First-principles data

4H-carborundum, point defect Ir(Si), 4H polytype, charge -1, spin 1, on the hexagonal site of Si, about Cs symmetry, nucleus: Si with 4 C at 1.84 to 1.89 Å, 3.12 Å from the atom with the most spin; HSE06 (remark: the ground state is unsure; the isotropic part lacks core polarization); smallest-magnitude principal value of the ²⁹Si hyperfine tensor -10.3 MHz; ²⁹Si principal hyperfine coupling constant (intermediate in magnitude) -11.2 MHz; ²⁹Si HF tensor principal value A_ii (largest in magnitude) -13.2 MHz